Ir-site Sn at the [1-10] symmetric tilt Σ3 (111) grain boundary in CsCl-type IrAl, 1 solute atom per 0.62 nm²; RPBE (remark: not checked against measurements); impurity segregation energy at the most favourable site with respect to a substitutional lattice site in bulk IrAl (negative = exothermic) -2.81 eV